DFT results

When an Ir(i) center in diamond cubic Si [Fd-3m, cubic] (charge 0, spin 1/2, about Cs symmetry, nucleus: Ir with 6 Si at 2.33 to 2.44 Å, part of the defect, 2.33 Å from the atom with the most spin) is calculated with r2SCAN on HSE06 geometries, the Voronoi spin population of the atom is 0.151 electrons.